First-principles data

Calculations on a neutral Ni vacancy in Ni38TeO40 [Cm] with r2SCAN+U yield a change in net magnetic moment per vacancy of 2 μB.

Calculations on PtInSb [F-43m, #216] with r2SCAN yield a formation energy from the elements of -0.46 eV/atom.